Relaxed structures from a DFT study of an O vacancy near the interface of Al2SiO5 on GaN(0001)

They can include metastable forms and reference structures, such as a clean host or a free molecule. Learned potentials proposed many of the starting structures, and made any amorphous part.

A periodic cell (Al60Ga150H8N150O151Si30, charge +1, net moment 1 μB), relaxed in HSE06:
549
Lattice="11.037 11.47 0 -11.92 11.47 0 0.5053 -0.5656 23.5528" pbc="T T T"
N -1.214 7.817 0.025
N 0.985 10.115 0.022
N -8.327 12.382 0.041
N 3.146 12.378 0.028
N 4.521 17.731 -0.001
N 0.483 1.644 0.084
N 2.706 3.947 0.103
N -3.408 5.52 0.067
N -4.252 8.579 0.054
N 7.242 8.587 0.074
N -10.484 10.121 0.067
N -2.104 10.853 0.059
N 9.384 10.852 0.11
N 0.032 13.111 0.05
N 2.259 15.413 0.107
N -3.833 17.011 0.095
N -1.634 19.307 0.091
Ga -3.462 12.185 0.479
Ga 4.942 12.94 0.503
Ga -6.528 12.951 0.492
Ga 1.422 5.274 0.637
Ga -1.61 5.988 0.605
Ga -4.783 6.799 0.636
Ga 3.649 7.519 0.553
Ga 0.564 8.312 0.629
Ga -5.633 9.824 0.565
Ga 5.849 9.809 0.585
Ga -8.661 10.546 0.611
Ga 2.808 10.537 0.589
Ga 8.017 12.152 0.554
Ga -1.227 14.453 0.649
Ga -4.335 15.19 0.553
Ga 7.131 15.182 0.572
Ga -7.398 15.968 0.587
Ga 4.069 15.959 0.588
Ga -2.039 17.465 0.636
Ga 3.19 18.996 0.552
Ga -0.773 2.975 0.686
Ga -2.542 9.062 0.706
Ga -11.807 11.364 0.745
Ga -0.338 11.361 0.705
Ga -9.665 13.647 0.71
Ga 1.799 13.641 0.697
Ga 0.984 16.755 0.653
Ga -5.215 18.276 0.651
Ga 0.147 19.79 0.688
Ga -2.979 20.536 0.754
N -3.883 3.727 2.528
N 3.618 7.552 2.537
N -5.632 9.875 2.526
N 5.846 9.87 2.542
N 2.755 10.607 2.549
N 8.027 12.14 2.517
N -3.45 12.152 2.464
N -6.521 12.909 2.475
N 4.956 12.904 2.479
N -4.318 15.203 2.52
N 3.176 19.023 2.543
N -0.784 2.967 2.619
N 1.428 5.286 2.582
N -1.656 6.027 2.561
N -4.756 6.796 2.584
N 0.557 8.321 2.565
N -2.532 9.091 2.621
N -8.72 10.611 2.569
N -0.347 11.369 2.621
N 1.851 13.65 2.617
N -9.624 13.653 2.63
N -1.227 14.439 2.592
N -7.405 15.96 2.557
N 4.073 15.953 2.554
N 0.989 16.755 2.598
N -2.091 17.501 2.588
N -5.195 18.271 2.601
N 0.121 19.795 2.615
N -11.823 11.369 2.659
N -2.972 20.56 2.665
Ga 2.756 3.99 3.199
Ga -0.335 4.762 3.218
Ga -3.432 5.516 3.185
Ga -6.535 6.277 3.174
Ga 4.947 6.278 3.183
Ga 1.881 7.057 3.225
Ga -1.206 7.808 3.218
Ga -4.323 8.587 3.195
Ga 7.156 8.585 3.225
Ga -7.396 9.333 3.184
Ga 4.076 9.332 3.183
Ga 0.999 10.103 3.223
Ga -2.131 10.892 3.209
Ga 6.268 11.645 3.19
Ga -5.203 11.652 3.164
Ga -8.268 12.388 3.207
Ga 3.201 12.383 3.197
Ga 0.086 13.159 3.248
Ga -3.008 13.928 3.173
Ga 8.469 13.926 3.189
Ga -6.083 14.69 3.166
Ga 5.39 14.686 3.175
Ga 2.311 15.455 3.201
Ga -0.775 16.225 3.225
Ga -3.871 16.985 3.195
Ga 1.445 18.524 3.248
Ga 0.536 1.689 3.271
Ga -10.471 10.108 3.256
Ga 9.355 10.884 3.254
Ga -1.644 19.277 3.255
N -2.556 2.46 5.14
N -3.431 5.522 5.138
N -6.534 6.286 5.13
N 4.945 6.29 5.14
N -4.325 8.594 5.144
N -7.406 9.35 5.146
N 4.071 9.35 5.145
N -5.2 11.653 5.125
N 6.276 11.65 5.146
N -2.996 13.933 5.128
N -6.086 14.699 5.126
N 5.391 14.696 5.128
N 0.541 1.692 5.212
N 2.745 3.989 5.153
N -0.334 4.759 5.16
N 1.87 7.064 5.168
N -1.21 7.83 5.162
N 7.156 8.595 5.174
N -10.489 10.119 5.2
N 0.989 10.121 5.169
N -2.116 10.896 5.152
N 9.365 10.888 5.194
N -8.285 12.4 5.164
N 3.192 12.399 5.154
N 0.097 13.165 5.191
N 2.303 15.456 5.158
N -0.777 16.227 5.168
N -3.872 16.994 5.151
N 1.428 18.531 5.19
N -1.652 19.298 5.198
Ga 0.097 -0.093 5.846
Ga 2.316 2.212 5.816
Ga -0.791 2.977 5.788
Ga -3.882 3.735 5.766
Ga 4.51 4.508 5.774
Ga 1.436 5.274 5.787
Ga -1.661 6.04 5.766
Ga -4.772 6.802 5.755
Ga 6.707 6.8 5.776
Ga -7.834 7.567 5.799
Ga 3.639 7.569 5.799
Ga 0.557 8.344 5.812
Ga -2.556 9.105 5.769
Ga 8.924 9.098 5.814
Ga -5.648 9.869 5.784
Ga 5.826 9.866 5.801
Ga -8.72 10.618 5.827
Ga 2.754 10.619 5.816
Ga -0.348 11.38 5.815
Ga -3.441 12.161 5.787
Ga 8.039 12.158 5.807
Ga -6.524 12.924 5.782
Ga 4.949 12.923 5.787
Ga 1.869 13.676 5.81
Ga -1.234 14.444 5.788
Ga -4.322 15.205 5.769
Ga 4.069 15.978 5.775
Ga 0.991 16.739 5.799
Ga -2.102 17.504 5.787
Ga 0.115 19.81 5.84
N -0.786 2.983 7.736
N -3.881 3.738 7.717
N 4.497 4.518 7.727
N 1.438 5.287 7.73
N -1.651 6.052 7.706
N -4.779 6.809 7.703
N 6.701 6.806 7.725
N -7.836 7.571 7.744
N 3.637 7.574 7.747
N -2.554 9.115 7.714
N -5.656 9.878 7.738
N -3.436 12.169 7.736
N -6.538 12.936 7.732
N 4.94 12.939 7.732
N -1.229 14.451 7.739
N -4.323 15.21 7.722
N 4.061 15.988 7.727
N 0.991 16.75 7.746
N -2.093 17.514 7.73
N 0.085 -0.093 7.809
N 2.306 2.216 7.784
N 0.569 8.371 7.761
N 8.926 9.101 7.768
N 5.821 9.879 7.755
N -8.733 10.62 7.792
N 2.747 10.629 7.779
N -0.355 11.386 7.776
N 8.051 12.165 7.756
N 1.862 13.679 7.779
N 0.123 19.833 7.792
Ga -0.323 4.771 8.332
Ga -3.435 5.544 8.282
Ga -1.212 7.854 8.323
Ga -4.319 8.592 8.34
Ga -3.874 17.009 8.31
Ga 0.524 1.704 8.388
Ga -2.545 2.484 8.375
Ga 2.745 4.021 8.399
Ga -6.534 6.291 8.392
Ga 4.939 6.289 8.394
Ga 1.876 7.067 8.388
Ga 7.147 8.589 8.371
Ga -7.407 9.334 8.426
Ga 4.062 9.341 8.429
Ga -2.133 10.885 8.4
Ga 9.343 10.877 8.439
Ga -5.208 11.669 8.354
Ga 6.272 11.676 8.359
Ga -8.282 12.401 8.407
Ga 3.2 12.403 8.413
Ga 0.08 13.172 8.388
Ga -2.991 13.949 8.374
Ga -6.103 14.726 8.359
Ga 5.379 14.724 8.362
Ga 2.308 15.48 8.386
Ga -0.772 16.234 8.357
Ga 1.446 18.534 8.391
Ga -1.649 19.3 8.373
Ga -10.489 10.143 8.481
Ga 0.987 10.152 8.454
N -3.414 5.565 10.204
N -1.189 7.866 10.248
N -3.856 17.026 10.236
N 0.506 1.704 10.348
N -2.532 2.513 10.339
N -0.312 4.777 10.272
N 1.867 7.072 10.325
N -4.321 8.584 10.272
N 7.131 8.584 10.314
N -5.219 11.698 10.29
N 6.269 11.716 10.286
N -2.98 13.969 10.339
N 5.374 14.748 10.312
N -6.115 14.75 10.306
N -0.758 16.234 10.308
N 1.453 18.535 10.326
N -1.616 19.292 10.314
N 2.722 4.033 10.374
N -6.537 6.275 10.354
N 4.93 6.273 10.35
N -7.405 9.308 10.382
N 4.059 9.322 10.387
N -2.171 10.895 10.366
N 9.298 10.877 10.424
N -8.288 12.399 10.375
N 3.205 12.409 10.384
N 0.062 13.177 10.356
N 2.295 15.485 10.355
N -10.502 10.18 10.502
N 0.976 10.201 10.461
Ga -1.642 6.086 10.75
Ga -3.881 3.821 10.84
Ga 2.285 2.223 10.881
Ga -0.769 3.032 10.947
Ga -4.755 6.806 10.861
Ga 6.708 6.788 10.885
Ga 0.552 8.36 10.918
Ga -5.627 9.879 10.899
Ga 5.835 9.902 10.909
Ga -6.526 12.954 10.926
Ga 1.844 13.687 10.884
Ga -4.331 15.271 10.852
Ga -2.099 17.516 10.851
Ga 0.004 -0.043 11.045
Ga 4.489 4.524 11.036
Ga 1.4 5.323 10.995
Ga 8.902 9.031 11.008
Ga -2.568 9.062 10.987
Ga -0.445 11.42 11.032
Ga -3.482 12.191 10.963
Ga 7.991 12.218 10.981
Ga 4.967 12.957 10.96
Ga -1.226 14.484 10.968
Ga 4.054 15.993 11.021
Ga 0.987 16.779 10.951
Ga 0.14 19.8 10.951
Ga -7.839 7.532 11.11
Ga 3.619 7.537 11.076
Ga -8.658 10.606 11.108
Ga 2.801 10.62 11.11
H -2.381 8.892 12.499
H -2.915 20.119 12.491
O -1.655 5.857 12.579
O -5.309 10.136 12.627
O 5.949 10.381 12.624
O 2.248 2.107 12.742
O -3.926 3.921 12.696
O -4.587 6.5 12.66
O 0.849 8.303 12.728
O -4.348 15.286 12.7
O -2.142 17.131 12.694
O -5.088 17.882 12.671
O -0.322 3.209 12.816
O 3.545 7.098 12.85
O -3.592 12.509 12.849
O -6.468 13.289 12.786
O 5.026 13.351 12.831
O 1.792 13.564 12.751
O 0.517 19.649 12.775
O -0.411 0.425 12.89
O 4.174 4.18 12.917
O 1.106 5.501 12.913
O -8.124 10.467 12.871
O 3.256 10.572 12.896
O -0.853 11.838 12.902
O 7.879 12.631 12.865
O -0.815 14.628 12.878
O 3.7 15.674 12.893
O 0.733 16.942 12.852
O 3.111 18.561 12.891
Al -3.203 5.516 13.404
Al -4.815 13.716 13.412
Al 0.617 1.826 13.484
Al -0.487 4.869 13.499
Al 0.162 13.241 13.505
Al 6.67 13.834 13.451
Al -0.783 16.306 13.467
Al -3.745 16.899 13.495
Al -8.044 13.73 13.6
Al 3.418 13.768 13.594
Al 2.197 6.623 13.786
Al 1.668 18.181 13.766
Al -2.422 11.64 13.916
Al 9.055 11.696 13.874
O 8.117 10.142 13.978
Si 6.438 10.129 14.097
Si 0.556 8.883 14.185
Si -4.989 10.03 14.162
O -3.296 10.059 14.229
Si 0.094 20.331 14.185
Al -5.084 7.05 14.28
Al 6.371 7.08 14.272
O -2.145 4.396 14.434
Si 4.317 4.771 14.447
O -10.145 10.248 14.384
Si -8.598 10.822 14.352
Si 2.842 10.885 14.399
Si 3.815 16.301 14.411
O 1.3 10.295 14.457
O -1.441 20.442 14.456
O -3.307 6.985 14.643
O 5.963 8.689 14.631
O -8.462 12.386 14.636
O -3.777 18.536 14.584
O -0.939 8.799 14.678
O 3.031 12.456 14.713
O 5.582 5.633 14.833
O -5.469 8.623 14.775
Al 8.819 8.677 14.805
O 5.127 17.087 14.824
O -3.209 15.969 14.891
O 1.347 7.651 15.034
O 2.995 5.529 15.104
Al -2.614 8.582 15.079
O -5.527 11.202 15.095
O -4.85 13.89 15.079
O 6.677 14.18 15.132
O -7.801 14.74 15.14
O 3.638 14.794 15.114
O 2.501 17.043 15.087
O 0.667 19.048 15.095
O 0.754 1.731 15.166
O 6.031 11.253 15.166
O 0.345 13.153 15.176
O -0.744 16.718 15.239
O -0.22 5.43 15.447
O 9.242 12.204 15.471
O -2.203 12.272 15.474
O -7.961 10.281 15.82
O 3.535 10.328 15.842
Si -1.628 4.651 15.919
Si -2.164 16.24 16.006
Al 0.436 6.844 16.357
O 8.581 9.232 16.389
Al -0.387 18.243 16.439
Al 1.036 0.73 16.483
Al -6.391 11.153 16.6
Al 0.589 12.244 16.558
Al 3.097 13.857 16.642
Si -5.307 13.951 16.566
Si 6.22 13.99 16.616
O -1.296 3.243 16.681
O -2.835 9.125 16.706
Al 5.159 11.127 16.652
Al -8.36 13.885 16.744
O -2.44 5.64 16.814
O -10.736 10.5 16.824
O -6.661 13.015 16.833
O 4.863 13.084 16.839
O -1.813 14.844 16.826
O 1.858 3.519 16.863
O 0.743 10.531 16.904
O 1.333 14.982 16.869
Al 2.311 16.528 16.928
O -2.211 17.591 16.938
Al 2.878 5.054 16.983
Al 9.061 12.815 17.025
Al -2.461 12.966 16.986
O -9.281 12.421 17.243
O -5.385 15.405 17.204
O 2.217 12.429 17.29
O -0.291 8.032 17.381
Al -8.87 10.612 17.371
Al 2.633 10.629 17.408
O 6.163 15.466 17.404
O 0.974 17.633 17.4
Al 0.309 3.151 17.526
O 1.609 6.205 17.462
O -4.183 13.168 17.513
O 7.319 13.152 17.51
O -0.793 19.605 17.47
O 3.972 6.609 17.717
O -5.046 10.292 17.671
Al -0.181 14.711 17.65
O 3.51 15.303 17.728
O 3.375 18.044 17.727
O -0.123 1.336 17.802
O 3.995 3.864 17.813
O 6.767 6.8 17.766
Si 8.142 9.713 17.808
O 6.523 10.158 17.766
Al -3.73 5.395 17.898
O -4.852 6.72 17.865
Si -3.439 9.948 17.899
O -0.562 12.886 17.869
Si 0.344 9.354 17.971
Si -0.092 20.904 18
O 1.997 9.04 18.236
O -7.34 10.814 18.2
O 4.206 10.82 18.213
O 8.905 11.196 18.195
O -2.593 11.414 18.193
Al -3.435 18.233 18.237
O 1.538 20.518 18.222
Al 2.518 7.338 18.53
Al 1.883 18.777 18.452
Si -6.268 6.853 18.596
Si 5.386 6.898 18.551
Al -6.364 15.547 18.624
O 8.468 8.477 18.81
Al 4.908 15.419 18.751
O -0.162 3.987 18.974
O -0.401 10.131 19.142
O -0.577 15.572 19.101
Al -6.098 10.082 19.188
Al 5.439 10.061 19.221
Al -1.16 11.672 19.209
O -0.701 21.753 19.19
O -2.112 2.157 19.305
O -2.849 4.706 19.253
O -6.545 8.304 19.264
O 4.967 8.302 19.283
Al 10.257 11.711 19.253
O -3.031 16.805 19.267
Al 7.159 13.137 19.406
Al -4.363 13.204 19.377
O -2.74 14.037 19.425
Si -1.634 3.752 19.576
O 5.427 5.587 19.576
O 5.773 14.194 19.648
Si -2.114 15.567 19.637
O 4.817 16.979 19.601
O -5.696 14.296 19.655
O 6.676 11.53 20.016
O -4.85 11.553 19.962
O 2.074 6.924 20.104
O 1.614 18.395 20.057
O -1.22 12.381 20.877
O -0.757 0.806 21.001
O -6.167 10.017 21.059
O 5.351 10.008 21.087
O -1.262 3.592 21.197
O -2.127 7.33 21.237
O 1.451 2.54 21.33
O 2.322 4.712 21.35
O -5.163 7.467 21.35
O -3.489 9.797 21.306
O 1.253 11.042 21.262
O -10.108 11.079 21.33
O -4.226 13.444 21.331
O 7.322 13.519 21.298
O 0.997 14.019 21.325
O -1.747 15.281 21.265
O 1.873 16.189 21.346
O -2.519 18.746 21.327
O 0.14 5.92 21.414
O 6.371 7.492 21.361
O 0.251 8.57 21.427
O -8.576 8.972 21.397
O 2.937 9.026 21.369
O 8.051 9.818 21.376
O -7.283 14.118 21.421
O 4.181 14.175 21.386
Al 5.713 5.861 21.53
Si 2.488 6.33 21.529
O 4.096 6.661 21.515
Al -6.886 8.423 21.55
Si -4.75 10.773 21.455
Si 6.764 10.751 21.505
Al -2.46 13.618 21.525
Si -5.647 14.405 21.515
Si 5.836 14.408 21.523
O -5.174 15.944 21.521
O 6.249 15.956 21.492
O -0.121 17.504 21.52
Si 1.941 17.824 21.523
O 3.582 18.137 21.535
O -0.225 20.125 21.474
Al 0.473 4.189 21.62
Al -5.851 5.852 21.57
Al 4.622 8.426 21.555
Al 0.039 15.696 21.621
Al -1.979 2.01 21.666
Al -3.588 8.098 21.726
Al 7.948 8.11 21.735
Al 0.399 12.439 21.747
Al 0.881 0.955 21.782
Al 3.07 3.191 21.812
Si -0.643 7.26 21.808
Si 1.509 9.547 21.801
Si -9.959 9.572 21.848
Al 2.608 14.678 21.821
Si -1.039 18.784 21.893
H -2.967 4.963 22.602
H -1.589 10.208 22.595
H 9.892 10.22 22.645
H -7.887 11.809 22.576
H 3.601 11.808 22.563
H -3.372 16.465 22.63
N -4.742 11.108 23.232
N 6.744 11.11 23.265
N 2.314 6.505 23.363
N -2.441 13.394 23.421
N -5.587 14.146 23.417
N 5.886 14.131 23.398
N 1.87 17.98 23.404
N -2.009 1.892 23.516
N 0.208 4.14 23.534
N 5.487 5.702 23.543
N -6.851 8.729 23.508
N 4.632 8.724 23.507
N -0.222 15.627 23.54
